Computed values

Calculations on AgBi3Ge6O18 (space group P1) with DFT (r2SCAN) yield a net moment of 0.00 μB/atom. Calculations on Bi3InS6 (space group P21/m) with r2SCAN+rVV10 yield a calculated least direct gap of 1.51 eV. Calculations on Zr3Se (space group P42/n) (face: (0 0 1)) with r2SCAN, with faces that a learned potential relaxed and DFT didn't yield a formation energy of a 5 nm particle, from slabs that a learned potential relaxed and DFT didn't of -0.512 eV per atom. Calculations on the (101) InPd<sub>2</sub>Sr<sub>2</sub> surface (space group C2/c, no. 15) with DFT (r2SCAN) yield a surface energy of 0.73 J/m2. Calculations on Au<sub>5</sub>Ca (space group F-43m, no. 216) with DFT (r2SCAN) yield a density of 14.38 g/cm³, an energy above competing phases of 1 meV/atom, a cohesive energy of 3.64 eV/atom and a states at Fermi level of 0.25 per eV per atom. With hybrid DFT (HSE06), we obtain for Mg<sub>4</sub>TeSe<sub>3</sub> (space group P-43m, no. 215) a calculated least direct gap of 3.02 eV. With DFT (r2SCAN), we obtain for NiRe (space group Pm-3m, no. 221) a net moment of 0.00 μB/atom. Calculations on SnInPt (space group F-43m, no. 216) with DFT (r2SCAN) yield a calculated band gap of 0.00 eV. Calculations on nitratine (sodium nitrate) (space group R-3c, no. 167) with hybrid DFT (HSE06) yield a calculated band gap of 5.18 eV. Calculations on AuNaGe (space group Imm2, no. 44) with DFT (r2SCAN) yield a density of 8.04 g/cm³, an energy above competing phases of -45 meV/atom, a cohesive energy of 3.12 eV/atom and a states at Fermi level of 0.26 per eV per atom. Calculations on the (111) surface of TmFeAl (space group Amm2) with DFT (r2SCAN) yield a surface energy of 1.65 J/m2. With hybrid DFT (HSE06), we obtain for HgRb<sub>2</sub>O<sub>2</sub> (space group I4/mmm, no. 139) a calculated band gap of 3.47 eV. With r2SCAN+U, we obtain for V<sub>8</sub>SnIn<sub>7</sub>O<sub>28</sub> (space group C2, no. 5) a density of 5.00 g/cm³, an energy above competing phases of 44 meV/atom and a states at Fermi level of 0.15 per eV per atom. Calculations on Cr<sub>47</sub>C<sub>48</sub>S (space group P-62m, no. 189) with DFT (PBEsol) yield a net moment of 0.00 μB/atom. Calculations on FeSn3Ge8Te12 (space group P1) with r2SCAN+rVV10 yield a volume of 28.4 Å³/atom. Calculations on a neutral vacant Cu site (VCu) in HgCu<sub>2</sub>GeTe<sub>3</sub>S (space group Cm, no. 8) (Cu-rich chemical potentials) with r2SCAN+rVV10 yield a defect formation energy of 0.33 eV. Calculations on spinel CdY<sub>2</sub>Se<sub>4</sub> with hybrid DFT (HSE06) yield a volume of 28.9 Å³/atom. Calculations on TiGe (space group Pnma) (no spin) with DFT (r2SCAN) yield a calculated band gap of 0.00 eV. With DFT (r2SCAN), we obtain for Bi7MnV8O32 (space group P1) (remark: the magnetic order is undecided) a net moment of 0.08 μB/atom. With DFT (r2SCAN), we obtain for the (133) surface of Mn8Si (space group Fmm2) (slab: large) an adsorption energy of O by r2SCAN of -1.47 eV. Calculations on GaZnCuSe<sub>3</sub> (space group I-42d, no. 122) with r2SCAN+rVV10 yield an energy of formation of -0.65 eV/atom. Calculations on Li8Ta7MoO24 (space group Cm) with DFT (r2SCAN) yield a volume of 10.2 Å³/atom. With DFT (r2SCAN), we obtain for the (041) Al<sub>10</sub>Ge<sub>2</sub>O<sub>19</sub> surface (space group Cmc2<sub>1</sub>, no. 36) (remark: may be polar) a surface energy of 1.59 J/m2. Calculations on the (100) Nb<sub>8</sub>Co<sub>8</sub>ZnSr<sub>15</sub>O<sub>48</sub> surface (space group P1, no. 1) (spin polarization neglected) with r2SCAN+U yield a surface energy of 1.33 J/m2.